Simulation summary

Calculations on MgSnTe2 in R-3m, no. 166 with r²SCAN+rVV10 yield a density of states at the Fermi energy including spin-orbit interaction of 0.03 per eV per atom.